First-principles data

amorphous 1:3:2 indium-gallium-zinc oxide, O atom (bonded to 1 In and 2 Ga at 1.82 to 2.11 Å), defect-free, melt-quenched sample 6 / LAK on r2SCAN geometries (remark: such values missed their lab check; a learned potential made the glass) / ¹⁷O quadrupolar coupling constant C_Q 3.85 MHz
amorphous In-Zn oxide (In:Zn = 5:1), In atom (bonded to 6 O; 3.58 Å from the defect) at interstitial H (charge -1; as H on metal; nearest metals In at 1.8 Å, In at 2.3 Å, In at 2.4 Å, In at 3.6 Å and In at 3.7 Å) / HSE06 on r2SCAN geometries (remark: such values missed their lab check, which had only other elements; a learned potential made the glass; usually not the lowest form at this charge; includes a lasting rearrangement of the glass) / ¹¹⁵In NQCC (C_Q) -165 MHz
Ni(CO)4 on Ni/Si-terminated NiSi(111) with 4.3 preadsorbed I atoms/nm², supercell area of 1.16 nm² / optB88-vdW//rev-vdW-DF2 (remark: the same calculation in rev-vdW-DF2 missed its lab check on clean surfaces; an adsorbed state may be short-lived; it binds differently on the clean surface) / ΔΔE_ads vs. clean surface (positive = weaker binding) 0.57 eV
the reaction Mo(C2H5)Cp2Cl* → Mo(C2H4)Cp2Cl* + H* on Mo(110) / harmonic transition-state theory on optB88-vdW//rev-vdW-DF2 (remark: the same calculation in rev-vdW-DF2 missed its lab check on barriers; an adsorbate's ring lies on the surface, and has nearly left its metal; the barrier may be far too high, as the path may not begin at the reactant's lowest pose) / log10 k_f(200 °C) in s⁻¹ 8.6 / log10 k_f(400 °C) in s⁻¹ 9.9 / lg(k_rev/s⁻¹) at 300 °C, site-normalised, unit coverages -0.2
third activated complex of the reaction in which an aqueous OH⁻ ion breaks the silicon–germanium bond of the SiGe model compound Si(GeH3)(OH)2-GeH3, 4 further explicit waters, etchant at 1 mol/L, associative path; at this point: H transfer / B3LYP-D4/C-PCM / Si–Ge_LG distance (LG: leaving group) 4.119 Å / imaginary frequency magnitude 1408 cm-1
Si0.5Ge0.5(100)-2×1 capped with one H per dimer atom, etch step (*Ge)SiF3 + HF(g) + H2O(g) → *GeH + H2O(g) + SiF4(g) (HF breaking the last Si-Ge back bond, with H2O as the proton's relay; once the site has reacted with 2 HF), Si site, starting bonds (Å): F 1.58, F 1.59, F 1.59, Ge 2.37, cell 1.22 nm² / RPBE//r2SCAN+rVV10 (remark: not checked against measurements; one random arrangement of the alloy) / total co-adsorption energy of the two molecules in the initial state, negative for binding -0.18 eV / E_rxn, isolated reactants to isolated products -1.60 eV / energy change from the separated reactants to the products as adsorbed, desorption not included -1.41 eV / total desorption energy of both gaseous products -0.19 eV
protonolysis reaction WCl4I(g) + HI(g) → WCl3I2(g) + HCl(g) / transition-state theory with Eckart tunneling on ωB97M-V//ωB97X-D3(BJ) (remark: this method missed its lab check on rates; strong spin-orbit coupling is left out) / log₁₀ of the second-order rate constant (cm³ molecule⁻¹ s⁻¹) in the infinite-pressure limit at 100 °C -17.7 / log₁₀ of the second-order rate constant (cm³ molecule⁻¹ s⁻¹) in the infinite-pressure limit at 200 °C -16.9 / log₁₀ of the second-order rate constant (cm³ molecule⁻¹ s⁻¹) in the infinite-pressure limit at 300 °C -16.3 / log₁₀ of the second-order rate constant (cm³ molecule⁻¹ s⁻¹) in the infinite-pressure limit at 400 °C -15.8
non-crystalline In-Zn oxide of metal composition In:Zn = 1:2, O atom (bonded to 1 In and 3 Zn; 3.81 Å from the defect) at interstitial H (charge -1; as a hydroxyl; nearest metals Zn at 2.5 Å, In at 2.8 Å, Zn at 2.9 Å, Zn at 3.1 Å and In at 3.1 Å) / r2SCAN meta-GGA (remark: such values missed their lab check; a learned potential made the glass; it may ionize in a larger cell; metals trap two of the electrons, and in HSE06 such forms are almost never as stable as charge +1) / ¹⁷O quadrupolar coupling constant C_Q 3.89 MHz / EFG asymmetry parameter η 0.59
ordered GeSe0.25S0.75 (P-1, No. 2), antimony at the germanium position (SbGe), ordered alloy, Wyckoff position 2i, coordinated by 3 S at an average distance of 2.44 Å / r2SCAN+rVV10 with HSE06 band edges (remark: such peaks were too low in GaN; this method missed its lab check on levels) / E_em (radiative h⁺ capture, initial charge -1) 0.42 eV
amorphous 2:3:1 indium-gallium-zinc oxide, Ga atom (bonded to 4 O at 1.85 to 1.87 Å), defect-free, melt-quenched sample 4 / LAK on r2SCAN geometries (remark: such values missed their lab check; a learned potential made the glass; the sign means little, as η is near 1) / ⁷¹Ga quadrupolar coupling constant C_Q 12.0 MHz
clean Si(001)-2×1, reaction SiH3Cl(g) → SiH2Cl* + H* (dissociative adsorption) at facing atoms of two dimer rows (bare Si and bare Si), 2.36 nm² cell / transition-state theory on r2SCAN+rVV10 (remark: this method missed its lab check on barriers) / base-10 log of the elementary-step rate constant, in s⁻¹, from the adsorbed initial state at 400 °C 10.7 / base-10 log of the elementary-step rate constant, in s⁻¹, from the adsorbed initial state at 600 °C 10.9
an O vacancy with added 2 F near the interface of orthorhombic HfO2(100) on amorphous SiO2, 0.7 Å into the orthorhombic HfO2 from interface 1 / HSE06 hybrid DFT (remark: one site in one model; includes a wider rearrangement of the stack; involves a charge at which the stack's own anions bond to each other; this method missed its lab check) / (+2/+1) charge transition level above the VBM of orthorhombic HfO2 1.71 eV
WSi2 (I4/mmm, No. 139), zirconium at the tungsten position (ZrW), Δμ_i ≤ 0 and vacancy E_f ≥ 0 as the only bounds on the rich limits, no limits from other compounds / RPBE on r2SCAN geometries (remark: not checked against measurements; may not be converged with the cell's size) / defect formation energy of dissolved Zr, W-rich chemical potentials, bulk Zr reference 0.30 eV / defect formation energy of dissolved Zr, Si-rich chemical potentials, bulk Zr reference -0.61 eV
clean (110) face of GaAs, reaction Ga(CH3)3(g) → Ga(CH3)2* + CH3* (dissociative adsorption; Ga(CH3)2 goes to the Bi atom and CH3 to the Ga atom) at two bonded surface atoms (bare Ga and bare Bi), 1.35 nm² supercell / ωB97M-V//r2SCAN+rVV10 (remark: not checked against measurements) / binding energy before reaction (negative if bound) -0.56 eV / product energy referenced to the separated reactants -1.05 eV
Ir(111), with a quarter layer of O in fcc hollows (2×2), C atom (in C3CoNO4; bonded to O and Co, and to Ir of the surface) of reacted Co(CO)3(NO) (split into C2CoNO3 (on Ir) and CO (on Ir and O)), coverage 0.98 per nm² / RPBE ΔSCF on r2SCAN+rVV10 geometries (remark: not checked against measurements; other products may be lower) / C 1s BE shift (adsorbate-free surface WF added, ref. C bound to O and Co in Co(CO)3(NO) gas) -2.51 eV
O-vacancy defect in a-In-Ga-Zn-O of metal composition In:Ga:Zn = 4:1:1 (atomic), 174-atom model no. 2, E_F = E_CBM, chemical potential from ½O2 / HISS (remark: a learned potential made the glass; not checked against measurements; corrected for the glass's own relaxation) / minimum formation energy among the sites for charge +2 2.64 eV